Calculated properties

| compound | space group | system | method | remark | result |
|---|---|---|---|---|---|
| rutile WO2 | P42/mnm | (100) surface, 9.9 Å film | DFT-PBEsol | - | surface energy per unit area 1.87 J m-2 |
| SnHfO3 | R-3 | - | rev-vdW-DF2 | - | cell volume per atom 17.2 A^3/atom |
| Ru2P (diruthenium phosphide) | Fm-3m | (111) surface plane, 12.7 Å film | DFT-r2SCAN | - | mean nearest-neighbor separation 2.372 angstrom; slab thickness between the outermost nuclei 10.95 angstrom; separation of the closest pair of atoms 2.369 angstrom |
| AgAlCl4 (silver tetrachloroaluminate) | C2/m | atomically thin sheet, 2 layers | PBE+D3(BJ) | - | cleavage energy 0.22 J m-2 |
| ordered Rb0.5Na0.5Cl0.5I0.5 | P4mm | (110) surface plane, 6.5 Å film | SCAN | - | E_vac − E_VBM 6.19 eV |
| NaCl-type hafnium monocarbide | - | carbon-site chlorine (ClC), 1 in 16 | DFT-PBEsol | - | mean density of states in a window of roughly ±0.4 eV centred on EF 0.205 states/eV per atom |
| Cr3Mo | Fm-3m | - | MACE-MPA-0 (machine-learned potential) | - | K0 258 GPa |
| orthorhombic barium dichloride | Pnma | (001) surface plane, 9.4 Å film | rev-vdW-DF2 | doubtful: it includes the strain energy of another functional's geometry | surface energy per unit area 0.37 J m-2 |
| PdFe | R-3m | - | EAM (force field) | - | cell volume per atom 13.3 A^3/atom |
| CoP3 | Im-3 | Cu substituting for Co, 1 in 8 | DFT-PBEsol | - | mean density of states in a window of roughly ±0.4 eV centred on EF 0.205 states/eV per atom |
| B2NP | P3m1 | phosphorus-site silicon (SiP), 1 in 9 | DFT-PBEsol | - | calculated energy of the lowest unoccupied state relative to the highest occupied state 0.000 eV |
| GeSi5 | P-1 | germanium-site antimony (SbGe), 1 in 4 | DFT (LDA) | - | calculated largest energy gap near the Fermi level 0.360 eV; calculated energy of the lowest unoccupied state relative to the highest occupied state 0.000 eV |